Calculated properties

When ZrSi2O6 [C2/c] is calculated with a photodiode's simulation (drift-diffusion, with HSE06's gap and AMSET on r2SCAN's bands), the bandwidth-efficiency product is 0.00 GHz and the photodiode quantum efficiency (QE) at 248 nm is 0.00 %.
When BaSbO₂Cl [Cmcm, #63] is calculated with a photodiode's simulation (drift-diffusion, with HSE06's gap and carriers and r2SCAN+rVV10's spectrum), the bandwidth-efficiency product is 0.00 GHz.
We ran a photodiode's simulation (drift-diffusion, with HSE06's gap and AMSET on r2SCAN's bands) on dithorium oxide phosphate [Cmce, #64] and found that its bandwidth-efficiency product is 0.00 GHz and its photodiode quantum efficiency (QE) at 248 nm is 0.00 %.
When MoW₇Se₁₆ [P6̄m2, #187] is calculated with a photodiode's simulation (drift-diffusion, with HSE06's gap and carriers and r2SCAN+rVV10's spectrum), the bandwidth-efficiency product is 0.00 GHz.
We ran a photodiode's simulation (drift-diffusion, with HSE06's gap and AMSET on r2SCAN's bands) on Na₂Ge₂S₅ [Cmcm, #63] and found that its bandwidth-efficiency product is 0.00 GHz and its photodiode quantum efficiency (QE) at 355 nm is 0.00 %.
When beta-magnesium silicide is calculated with a photodiode's simulation (drift-diffusion, with HSE06's gap and carriers and r2SCAN's spectrum), the bandwidth-efficiency product is 0.00 GHz.
When InScSe₂ [R3̄m, #166] is calculated with a photodiode's simulation (drift-diffusion, with HSE06's gap and carriers and r2SCAN+rVV10's spectrum), the bandwidth-efficiency product is 0.00 GHz and the photodiode quantum efficiency (QE) at 980 nm is 0.00 %.
We ran a photodiode's simulation (drift-diffusion, with HSE06's gap and carriers and r2SCAN+rVV10's spectrum) on ZnIn2TeS3 [P2/m] and found that its bandwidth-efficiency product is 0.00 GHz and its photodiode quantum efficiency (QE) at 980 nm is 0.00 %.
When scheelite-type hafnium germanate is calculated with a photodiode's simulation (drift-diffusion, with HSE06's gap and AMSET on r2SCAN's bands), the bandwidth-efficiency product is 0.00 GHz and the photodiode quantum efficiency (QE) at 248 nm is 0.00 %.
We ran a photodiode's simulation (drift-diffusion, with HSE06's gap and AMSET on r2SCAN's bands) on SrCaYBiO6 [P-1] and found that its bandwidth-efficiency product is 0.00 GHz and its photodiode quantum efficiency (QE) at 355 nm is 0.00 %.
When orthorhombic zinc silicon nitride [Pna2₁, #33] is calculated with a photodiode's simulation (drift-diffusion, with HSE06's gap and AMSET on r2SCAN's bands), the bandwidth-efficiency product is 0.00 GHz and the photodiode quantum efficiency (QE) at 248 nm is 0.00 %.
When chalcopyrite-type CuPN₂ is calculated with a photodiode's simulation (drift-diffusion, with HSE06's gap and carriers and r2SCAN+rVV10's spectrum), the bandwidth-efficiency product is 0.00 GHz.